First-principles data

When a surface Co atom (bonded to 7 Si, and to C of the adsorbate; 0.4 Å below the adsorbate-free surface's top heavy atom) beside intact adsorbed CF2 on uncovered (111) face of CoSi2 with a terminal silicon–cobalt–silicon trilayer (adsorbed at an areal density of 0.91/nm²) is calculated with PBEsol ΔSCF on r2SCAN+rVV10 geometries (remark: its lab check passed, but had no case like this; its calibration, in a metal, may not carry over; at best metastable, as a reacted form is lower), the Co 2p3/2 core-level binding energy relative to EF (calibrated against one experimental peak) is 778.57 eV.
We ran RPBE ΔSCF on r2SCAN+rVV10 geometries on a surface Co atom (bonded to H and 9 Co; level with the adsorbate-free surface's top heavy atom; one of 2 alike) beside the adsorbed product of the step EtSH → SEt* + H* (EtSH dissociates at a bond to H) on bare Co(0001) slab (adsorbed at an areal density of 1.19/nm²) (remark: its lab check passed, but had no case like this; its calibration, in a metal, may not carry over; the product may have lower forms; about the mean of a spin-split line) and found that its Co 2p3/2 core-level binding energy relative to EF (calibrated against one experimental peak) is 778.19 eV.
We ran HSE06 ΔSCF on r2SCAN+rVV10 geometries on a Co atom (in C7H5CoO2; bonded to 7 C, and to Si of the surface) of reacted CoCp(CO)2 (inserted into a surface Si-O bond) on dried amorphous SiO2 surface with strained, exposed Si and a free OH density of 1.4 nm⁻² (adsorbed at an areal density of 0.69/nm²) (remark: its lab check passed, but had no case like this; one small patch, and a learned potential made the glass; the surface is metastable, as it has a lower form; its calibration, in a metal, may not carry over; other products may be lower; less sure for a transition metal in a compound) and found that its Co 2p3/2 binding energy (referenced to the vacuum level of the adsorbate-free surface, calibrated to one measured line) is 787.22 eV.
We ran PBEsol ΔSCF on r2SCAN+rVV10 geometries on a Co atom (bonded to 7 C, and to 2 Al of the surface) of intact adsorbed CoCp(CO)2 on bare RuAl(110) (coverage 1.00 per nm²) (remark: its lab check passed, but had no case like this; its calibration, in a metal, may not carry over; less sure for a transition metal in a compound) and found that its Co 2p3/2 core-level binding energy relative to EF (calibrated against one experimental peak) is 779.06 eV.
We ran r2SCAN ΔSCF on r2SCAN+rVV10 geometries on a Co atom (bonded to 6 O) of gaseous tris(acetylacetonato)cobalt (Co(acac)3) (isolated molecule) (remark: its calibration, in a metal, may not carry over; functionals disagree widely; less sure for a transition metal in a compound) and found that its Co 2p3/2 ionization potential (IP, relative to vacuum, aligned to one experimental line) is 786.63 eV.
We ran r2SCAN ΔSCF on r2SCAN+rVV10 geometries on a Co atom (in C6H5CoO; bonded to 6 C, and to 3 W of the surface) of reacted CoCp(CO)2 (split into C6H5CoO (on W) and CO (on W)) on bare W(110) slab (adsorbed at an areal density of 0.88/nm²) (remark: its lab check passed, but had no case like this; its calibration, in a metal, may not carry over; other products may be lower; less sure for a transition metal in a compound) and found that its Co 2p3/2 core-level binding energy relative to EF (calibrated against one experimental peak) is 778.86 eV.
We ran PBEsol ΔSCF on r2SCAN+rVV10 geometries on a Co atom (bonded to 5 C, and to 3 Ir of the surface) of intact adsorbed CoCp2 on bare Ir(111) slab (adsorbed at an areal density of 0.98/nm²) (remark: its lab check passed, but had no case like this; partly dissociated, with a bond stretched by over 18%; its calibration, in a metal, may not carry over; less sure for a transition metal in a compound) and found that its Co 2p3/2 core-level binding energy relative to EF (calibrated against one experimental peak) is 778.57 eV.
When a Co atom (bonded to H and 2 C, and to 2 Si and Ti of the surface) of intact adsorbed CoCp2 on bare, unpassivated (001) surface of the C54 polymorph of TiSi2 (adsorbed at an areal density of 0.64/nm²) is calculated with r2SCAN ΔSCF on r2SCAN+rVV10 geometries (remark: its lab check passed, but had no case like this; the thin slab distorts; the surface is metastable, as it has a lower form; partly dissociated, with a bond stretched by over 18%; its calibration, in a metal, may not carry over; less sure for a transition metal in a compound), the Co 2p3/2 core-level binding energy relative to EF (calibrated against one experimental peak) is 778.09 eV.
We ran r2SCAN ΔSCF on r2SCAN+rVV10 geometries on a Co atom (in C6H5CoO; bonded to 6 C, and to 3 Ru of the surface) of reacted CoCp(CO)2 (split into C6H5CoO (on Ru) and CO (on Ru)) on bare Ru(0001) (coverage 0.99 per nm²) (remark: its lab check passed, but had no case like this; its calibration, in a metal, may not carry over; other products may be lower; less sure for a transition metal in a compound) and found that its Co 2p3/2 core-level binding energy relative to EF (calibrated against one experimental peak) is 778.75 eV.
When a Co atom (in C6H5CoO; bonded to 6 C, and to 2 Mo of the surface) of the adsorbed product of the step CoCp(CO)2 → Co(C5H5)(CO)* + CO* on bare Mo(110) slab (adsorbed at an areal density of 0.89/nm²) is calculated with PBEsol ΔSCF on r2SCAN+rVV10 geometries (remark: its lab check passed, but had no case like this; its calibration, in a metal, may not carry over; the product may have lower forms; less sure for a transition metal in a compound), the Co 2p3/2 core-level binding energy relative to EF (calibrated against one experimental peak) is 778.89 eV.